Computed values

Compound  System  Method  Remark  Lowest-energy removal cost among the sites examined, any ligands taken off the surface [eV]
Si(111):H (one H per top Si atom) after 5.2 nm⁻² of the H is displaced by Cl  removal of one surface atom as SiCl4(g), 1.15 nm² surface cell  rev-vdW-DF2//r2SCAN+rVV10  not checked against measurements; an upper bound  6.37